Compound & Case & Method & Remark & Isotropic ¹⁴N hyperfine coupling a [MHz] & Axial ¹⁴N hyperfine coupling b (A∥ = a + 2b) [MHz] \\
\hline
2H-AlN & substitutional O on the N site next to substitutional Zn on the Al site, charge +1, spin 1/2, about Cs symmetry, nucleus: N with 4 Al at 1.88 to 1.90 Å, 2.96 Å from the atom with the most spin & r²SCAN on HSE06 geometries & in a test radical the isotropic part was over 25% off the all-electron value & 2.96 & 2.60 \\